DFT results

## FeCo6Ge [P-6m2]
LDA results
remark: without LO-TO splitting
highest zone-center phonon frequency: 310 cm-1

## RuIrNi3Al5 [P-1], P-1 order with 67% unlike pairs
PET-OMat-S (machine-learned potential) results
bulk modulus: 147 GPa

## Sc2Ti2O7 [Fd-3m], at 8 GPa
OFR2 results
volume: 10 Å³/atom

## HfSb [P2_13]
PET-OMat-S (machine-learned potential) results
shear modulus (Hill average): 43.98 GPa
Young's modulus (Hill average): 116.1 GPa
elastic constant C11: 195.8 GPa
elastic constant C12: 62.92 GPa
elastic constant C44: 33.17 GPa
Poisson's ratio (Hill average): 0.320

## beryllium selenide (BeSe) [P-3m1], on the lattice of BeS
rev-vdW-DF2 results
hole mass (harmonic mean over directions): 0.434 m_e

## Bi2InS4I [C2/m], +1.5% biaxial strain in the (001) plane
PET-MAD-S 1.6 (machine-learned potential) results
energy relative to the unstrained cell: 2.940 meV/atom
mean in-plane stress, positive in tension: 1.133 GPa

## In3AuAl3Ge2 [P-62m], +2.4% biaxial strain in the (10-10) plane, other dimensions held
PBEsol results
remark: doubtful
energy relative to the unstrained cell: 10.89 meV/atom

## Pd2MnGa [Fm-3m], on the lattice of Co2MnGa
r2SCAN-L results
density of states within about 0.2 eV of the Fermi level: 0.438 states/eV per atom
mean Fermi velocity: 6.056 10⁵ m/s
spin polarisation near the Fermi level: -23.93 %
largest spin moment on one atom: 3.512 μB

## Nb3Mo2Cu [P4/mmm]
r²SCAN results
density: 9.158 g/cm³
mean distance to the nearest neighbour: 2.747 Å
lattice constant a: 3.250 Å
lattice constant c: 9.172 Å
mean distance from the Nb site to its 14 nearest neighbours: 2.943 Å

## ScLuZr6 [P-6m2]
BEEF-vdW results
computed band gap: 0.0 eV

## Co4STe3 [P4mm]
TPSS results
remark: doubtful: it includes the strain energy of another functional's geometry
formation energy: -0.1 eV/atom

## Ca3Al3Sn2VO14 [P321]
PBEsol results
median energy of the optical transitions: 6.711 eV

## C6H4ClNO2 [P-1], at 1.5 GPa
LDA results
mean electron effective mass: 1.37 m_e

## HfSnS3Se [Pm]
SevenNet-0+D3(BJ) (machine-learned potential) results
remark: without LO-TO splitting
highest zone-center phonon frequency: 304 cm-1

## LaRuZn4 [F-43m]
PET-OMAD-S (machine-learned potential) results
volume: 16 Å³/atom

## Fe5GaIn2 [P4/mmm], at 5 GPa
r²SCAN results
lattice constant a: 6.279 Å
lattice constant c: 5.658 Å
density: 8.614 g/cm³
mean distance to the nearest neighbour: 2.577 Å
shortest distance from Fe to its first shell of neighbours: 2.520 Å
longest distance from Fe to its first shell of neighbours: 3.140 Å

## Ti6C [P-31m]
HSE12s results
density of states within about 0.2 eV of the Fermi level: 0.335 states/eV per atom

## C4H5F3O3 [P-1], at 6 GPa
HSE06+BSE results
binding energy of the lowest direct exciton: 3.581 eV
energy of the lowest bright exciton: 5.529 eV
refractive index at 589 nm with excitons: 1.627

## Y4Si2SeS [R3m]
SevenNet-0 (machine-learned potential) results
bulk modulus: 60 GPa

## lithium barium orthosilicate (Li2BaSiO4) [I-42m], +1% biaxial strain in the (100) plane
TASK results
computed band gap: 7.2 eV

## beta-NbPt3, at 5 GPa
HSE06 results
density of states within about 0.4 eV of the Fermi level: 0.312 states/eV per atom

## ordered SrSn0.75Si0.25 [Pmm2], -3% uniaxial strain along [001]
PBEsol results
density of states within about 0.2 eV of the Fermi level: 0.414 states/eV per atom
energy relative to the unstrained cell: 5.932 meV/atom
uniaxial stress, positive in tension: -2.064 GPa

## KPbTa2O6 [Fm-3m]
PBEsol results
formation energy: -2.5 eV/atom

## HfTaAl [P63/mmc], on the lattice of HfZrAl
PBEsol results
elastic constant C44: 49.93 GPa
Poisson's ratio (Hill average): 0.267
longitudinal speed of sound in a polycrystal: 4.051 km/s
transverse speed of sound in a polycrystal: 2.285 km/s
elastic Debye temperature: 280.5 K

## SrAg4Sn [F-43m]
r²SCAN results
Poisson's ratio (Hill average): 0.312
longitudinal speed of sound in a polycrystal: 3.669 km/s
transverse speed of sound in a polycrystal: 1.916 km/s
elastic Debye temperature: 229.5 K

## La3Mg4Tb [P4/mmm]
HSEsol results
computed band gap: 0.0 eV

## C10H12O8 [P-1], at 4.5 GPa
MGGAC results
hole mass (harmonic mean over directions): 3.531 m_e

## RuCo3Ag [R3m], at 2 GPa
TM results
density of states within about 0.2 eV of the Fermi level: 1.135 states/eV per atom
spin polarisation near the Fermi level: -36.77 %
largest spin moment on one atom: 1.824 μB

## K2CaH4 [I4/mmm]
TPSS results
computed band gap: 3.7 eV

## ScTaCoSi2 [C2/m], at 4 GPa
PBEsol results
density of states within about 0.2 eV of the Fermi level: 0.670 states/eV per atom

## Mn2CoPb3 [Cmmm]
r²SCAN results
remark: doubtful
formation energy: 0.1 eV/atom

## BaCaAg2Te2F2 [P4mm]
HSE06 results
computed smallest direct gap: 2.181 eV